## tetragonal BaGaAl(100) slab (P4/nmm), 6.7 Å thick film
optB88-vdW results
computed E_gap: 0.00 eV

## hexagonal Ni3GaTe2 (P63/mmc)
PBEsol+DMFT results
computed E_gap: 0.00 eV

## cubic Mg2AuAg (Fm-3m)
HISS results
computed E_gap: 0.00 eV

## monoclinic InGa3Se4 (P2/m)
HSE06+D3 results
computed E_gap: 1.66 eV